Computed values

| formula | space group | case | functional | remark | result |
|---|---|---|---|---|---|
| AlBNAs | Pmm2 | - | MS-B86bl | - | volume per atom 12.3 Å^3/atom |
| trigonal HfTi<sub>4</sub>Se<sub>10</sub> | P-3m1 | lattice parameters set to HfZr<sub>4</sub>Se<sub>10</sub> values | hybrid DFT (HSE06) | - | calculated minimum direct band gap 0.786 eV |
| orthorhombic Sr<sub>2</sub>GaSi | Amm2 | - | DFT (r2SCAN) | - | electronic DOS in a window of about ±0.2 eV centered on the Fermi energy 0.380 states/eV per atom; mean carrier speed at the Fermi energy 3.538 10⁵ m/s; polarization-averaged intraband plasma energy 2.179 eV; directionally averaged resistivity–mean free path product 40.96 10⁻¹⁶ Ω m² |
| trigonal MgYAu<sub>2</sub>Cd<sub>2</sub> | P-3m1 | +1% (0001) biaxial strain | DFT (PBEsol) | without LO-TO splitting | top zone-centre optical mode 243 cm-1 |
| tetragonal Ba<sub>2</sub>ScO<sub>3</sub>F | P4/nmm | - | vdW-DF-C09 | - | calculated band gap 3.66 eV |
| rhombohedral Zr<sub>2</sub>GaN | R3m | - | MACE-MPA-0 (machine-learned potential) | - | lowest ω<sub>opt</sub>(Γ) (< 0 if imaginary) 100.8 cm-1 |
| RbMgAuS2 | Cmme | - | WC | - | ΔH<sub>f</sub> -1.03 eV per atom |
| La2PtSe | P4/mmm | - | MACE-MPA-0 (machine-learned potential) | - | volume per atom 28.3 Å^3/atom |
| rhombohedral Ba<sub>2</sub>AuO<sub>2</sub>Br | R-3m | - | RS-DDH | - | calculated minimum direct band gap 4.411 eV |
| monoclinic Ag<sub>2</sub>HgSiSe<sub>3</sub>Te | Cm | +1.5% (001) biaxial strain | PET-OMat-S (machine-learned potential) | - | volume per atom 28.4 Å^3/atom |
| tetragonal BaSr<sub>2</sub>Mg | P4/mmm | lattice parameters set to BaSr<sub>2</sub>Zn values | hybrid DFT (HSE06) | - | electronic DOS in a window of about ±0.2 eV centered on the Fermi energy 0.981 states/eV per atom; mean carrier speed at the Fermi energy 3.103 10⁵ m/s |
| monoclinic ScAg<sub>3</sub>As<sub>2</sub>O<sub>8</sub> | C2/m | at a pressure of 4 GPa | M06-2X | - | calculated band gap 6.12 eV |
| orthorhombic BaSrBeAs<sub>2</sub> | Cmc2<sub>1</sub> | - | hybrid DFT (HSE06) | - | calculated band gap 0.29 eV |
| PbZrO3 | R-3 | on the lattice of CaZrO3 | DD-RSH-CAM | - | calculated band gap 4.32 eV |
| cubic TiRuAl<sub>2</sub> | F-43m | - | hybrid DFT (HSE06) | - | calculated band gap 0.90 eV |
| trigonal CdZn<sub>2</sub>Se<sub>3</sub> | P31m | - | PET-OMat-S (machine-learned potential) | - | volume per atom 25.6 Å^3/atom |